First-principles data

PBEsol+DMFT run on Zr2Ta3Cr (space group R-3m) finished: largest local d moment surviving at long times in the paramagnet = 0.638 μB, largest unscreened (instantaneous) d-shell local moment = 2.044 μB, quasi-particle mass in units of the bare band mass = 1.159
PBEsol+DMFT run on CsCl-type CoSi (space group Pm-3m), -4.5% biaxial strain in the (001) plane, other dimensions held finished: largest local d moment surviving at long times in the paramagnet = 0.215 μB, largest unscreened (instantaneous) d-shell local moment = 1.280 μB, quasi-particle mass in units of the bare band mass = 1.397
PBEsol+DMFT run on Mg6MnAs2 (space group P3) finished: largest local d moment surviving at long times in the paramagnet = 3.304 μB, largest unscreened (instantaneous) d-shell local moment = 3.418 μB
PBEsol+DMFT run on TaFe6Ga (space group P4/mmm), -1.5% uniaxial strain along [001] finished: largest local d moment surviving at long times in the paramagnet = 1.631 μB, largest unscreened (instantaneous) d-shell local moment = 2.219 μB